Calculated properties

Formula & Space group & System & Theory & Remark & Formation energy per atom [eV/atom] \\
\hline
HfZrN2 & R3m & - & PBEsol & - & -1.58 \\
tetragonal Sn$_2$AgScO$_6$ & No. 121 & - & PBEsol & - & -1.73 \\
rhombohedral Mn$_3$AsO$_7$ & No. 160 & - & PBE+U & - & -1.79 \\
monoclinic ordered Si$_{0.5}$Ge$_{0.5}$ & No. 6 & - & PBE & - & 0.03 \\
hexagonal Ag$_{10}$LaNa & No. 191 & - & PET-OMat-S (machine-learned potential) & - & -0.10 \\
trigonal VTiHfN$_3$ & No. 164 & P-3m1 order with 33% unlike pairs & TPSS & doubtful: it includes the strain energy of another functional's geometry & -1.53 \\
Sm4Cr5Fe3 & P63/mmc & - & PBE & - & 0.29 \\
ordered TiS$_{1.5}$Se$_{0.5}$ & - & ultrathin sheet & r2SCAN+SOC & doubtful: it includes the strain energy of another functional's geometry & -1.45 \\
Li2SeO & P-6m2 & - & PBE & - & -0.94 \\
trigonal HfWZrC$_3$ & No. 156 & - & r²SCAN & doubtful: it includes the strain energy of another functional's geometry & -0.73 \\
orthorhombic CoTaP & No. 62 & - & PBE & - & -0.83 \\
trigonal ordered Na$_{0.5}$Li$_{0.5}$S & No. 156 & - & PBEsol & - & -0.87 \\
Sr2NiIn2O6 & Cmce & - & PBE+U & - & -2.12 \\
hexagonal NiC$_6$ & No. 191 & - & PBEsol & - & 0.32 \\
orthorhombic VTbRbO$_4$ & No. 57 & - & PBE+U & - & -2.94 \\
ScBiAl2O6 & R3 & - & PBEsol & - & -2.71 \\